DFT results

Calculations on Rb2IBr3 [P42/nmc] with HSE06 yield a calculated minimum direct band gap of 2.22 eV, a bandgap calculated with spin–orbit coupling (SOC) of 2.17 eV and a calculated lowest direct energy gap with spin–orbit effects of 2.20 eV.
With HSE06, we obtain for ZnCa3O4 [Cmmm] a calculated minimum direct band gap of 4.67 eV and a bandgap calculated with spin–orbit coupling (SOC) of 4.67 eV.
With r2SCAN, we obtain for AlAg2BS4 [I-4] a calculated minimum direct band gap of 2.74 eV.
Calculations on Ag5AsSe4 [P1] with HSE06 yield a calculated minimum direct band gap of 1.54 eV and a bandgap calculated with spin–orbit coupling (SOC) of 1.52 eV.
Calculations on In2GeTe4 [I-4] with HSE06 yield a calculated minimum direct band gap of 1.68 eV, a bandgap calculated with spin–orbit coupling (SOC) of 1.01 eV and a calculated lowest direct energy gap with spin–orbit effects of 1.51 eV.
Calculations on SnRhAgS3 [Cmcm] with HSE06 yield a calculated minimum direct band gap of 0.65 eV, a bandgap calculated with spin–orbit coupling (SOC) of 0.22 eV and a calculated lowest direct energy gap with spin–orbit effects of 0.66 eV.
Calculations on HgSnCl2 [R-3m] with HSE06 yield a calculated minimum direct band gap of 2.58 eV, a bandgap calculated with spin–orbit coupling (SOC) of 1.95 eV and a calculated lowest direct energy gap with spin–orbit effects of 2.54 eV.
Calculations on CePdCl6 [P-1] with HSE06 yield a calculated minimum direct band gap of 1.95 eV and a bandgap calculated with spin–orbit coupling (SOC) of 1.86 eV.